With TPSS, we obtain for tetragonal Ta5Hg (space group No. 123) (lattice fixed to that of Zr5Hg) a calculated band gap of 0.00 eV.
With rVV10, we obtain for orthorhombic AsOF (space group No. 33) (remark: doubtful: it relaxed to a cell whose proportions differ from the given one's by over 8%) a lowest optical phonon at the zone centre (negative if imaginary) of 54.70 cm⁻¹.
With SevenNet-l3i5 (machine-learned potential), we obtain for Ti6Nb2VZn3 (space group Cmmm) a shear modulus (Hill average) of 24.66 GPa, a Young's modulus (Hill average) of 69.01 GPa, a highest zone-centre vibration of the computed cell of 222.7 cm⁻¹, an energy of mixing from Ti2VZn and Ti2NbZn in the P4/mmm structure of 16.98 meV/atom, a Poisson's ratio (Hill average) of 0.399 and a longitudinal speed of sound in a polycrystal of 4.907 km/s.
Calculations on orthorhombic Ag2GeTe2Se (space group No. 36) with r²SCAN yield a lowest optical phonon at the zone centre (negative if imaginary) of 21.33 cm⁻¹.
With TPSS, we obtain for BaSrIn2O6 (space group Fm-3m) (remark: doubtful: the cell and its end members may not have kept one structure) an energy of mixing from BaInO3 and SrInO3 in the Pm-3m structure of 2.417 meV/atom.
Calculations on monoclinic Ba2HgO2Cl2 (space group No. 12) with GGA-PBEsol yield a bulk modulus of 40 GPa.
Calculations on triclinic SrCu2SiS3Se (space group No. 1) with r²SCAN yield a formation energy of -1.01 eV/atom.
With optB88-vdW+U, we obtain for ZnIn2Se4 (space group P-42m) (remark: without LO-TO splitting) a highest zone-center phonon of 206 cm-1.
Calculations on monoclinic Sc3Ga2N5 (space group No. 12) with r²SCAN yield a lowest optical phonon at the zone centre (negative if imaginary) of 89.34 cm⁻¹.
Calculations on tetragonal Ga2Se3 (space group No. 109) with evGW0@r²SCAN yield a calculated smallest direct gap of 3.343 eV. In the lab, Ga2Se3 (α, sphalerite, F-43m) shows a smallest direct gap of 2.1 eV.
Calculations on orthorhombic Mn2CoB2 (space group No. 65) with optB88-vdW yield a magnetic moment of 1.12 μB/atom.
With vdW-DF-cx, we obtain for cubic LiVCoAl (space group No. 216) (-2.4% equibiaxial strain in (001)) a volume of 11.4 Å³/atom.
Calculations on La2Al3Si (space group Pmm2) with HSE yield a shear modulus (Hill average) of 59.83 GPa, a Young's modulus (Hill average) of 141.3 GPa, a Poisson's ratio (Hill average) of 0.181, a longitudinal speed of sound in a polycrystal of 5.877 km/s, a transverse speed of sound in a polycrystal of 3.669 km/s and an elastic Debye temperature of 416.7 K.
Calculations on Pt2PdSi (space group Fmmm) (on the lattice of Pt2PdAl) with vdW-DF3-opt1 yield a density of states within about 0.2 eV of the Fermi level of 0.252 states/eV per atom.
Calculations on tetragonal Nb4GaSi (space group No. 97) with GGA-PBEsol (remark: without LO-TO splitting) yield a highest zone-center phonon of 387 cm-1.
Calculations on NbCuNi6 (space group Cmmm) with GGA-PBEsol yield a longitudinal speed of sound in a polycrystal of 5.938 km/s, a transverse speed of sound in a polycrystal of 2.952 km/s and an elastic Debye temperature of 439.8 K.
Calculations on In2AlGaSe4 (space group I-42m) with r²SCAN yield a density of 5.113 g/cm³, a mean distance to the nearest neighbour of 2.596 Å, a lattice constant a of 8.149 Å, a lattice constant c of 6.283 Å and a mean distance from the Se site to its 2 nearest neighbours of 2.421 Å.
Calculations on trigonal Rh2In3 (space group No. 164) (pressure: 16 GPa) with GGA-PBEsol (remark: without LO-TO splitting) yield a highest zone-center phonon of 247 cm-1.
Calculations on monoclinic FrAgF5 (space group No. 12) with r²SCAN yield a formation energy of -1.68 eV/atom.
Calculations on rhombohedral Cd2HgO3 (space group No. 166) with GGA-PBEsol yield a bulk modulus of 110 GPa.
With r²SCAN, we obtain for monoclinic Ba2Cu2STeSe (space group No. 8) (+2% equibiaxial strain in (001)) (remark: without LO-TO splitting) a highest zone-center phonon of 248 cm-1.
With HSE, we obtain for monoclinic AlVO4 (space group No. 12) a calculated smallest direct gap of 3.921 eV.
Calculations on KAg3ZrSe4 (space group P-43m) (+1.6% uniaxial strain along [110], other dimensions held) with DFT-LDA yield an energy relative to the unstrained cell of 1.007 meV/atom and a uniaxial stress, positive in tension of 0.722 GPa.
With GGA-PBEsol, we obtain for rhombohedral SrAsH (space group No. 160) a volume of 21.4 Å³/atom.
Calculations on CeMg2Si2-type BaPd2As2 with PBEsol+SOC yield a density of states within about 0.2 eV of the Fermi level of 0.455 states/eV per atom.
Calculations on monoclinic Ga2Se2S (space group No. 8) (-4.5% equibiaxial strain in (100)) with HSE06+D3(BJ) yield a volume of 20.0 Å³/atom.
With GGA-PBEsol, we obtain for La3SnO (space group Pm-3m) (-1.6% biaxial strain in the (001) plane) (remark: without LO-TO splitting) a highest zone-center phonon of 391 cm-1.
With r²SCAN, we obtain for orthorhombic Al2B3N5 (space group No. 44) (+2% equibiaxial strain in (001)) a lowest optical phonon at the zone centre (negative if imaginary) of 264.6 cm⁻¹, a mean lattice thermal conductivity at 300 K of 66.41 W/(m K) and a mean lattice thermal conductivity at 300 K with a single isotope of each element of 68.56 W/(m K).
With PET-OMAD-S (machine-learned potential), we obtain for rhombohedral Pb2Si3 (space group No. 166) a bulk modulus of 51 GPa.
With GGA-PBEsol, we obtain for orthorhombic KNa2P (space group No. 59) (+1.5% biaxial strain parallel to (001), zero out-of-plane strain) (remark: without LO-TO splitting) a highest zone-center phonon of 224 cm-1.
With rev-vdW-DF2, we obtain for trigonal Ti2TaC3 (space group No. 164) a density of states within about 0.2 eV of the Fermi level of 0.257 states/eV per atom.
Calculations on monoclinic In2Al2N3Sb (space group No. 6) (-1.5% equibiaxial strain in (100)) with r²SCAN (remark: without LO-TO splitting) yield a highest zone-center phonon of 724 cm-1.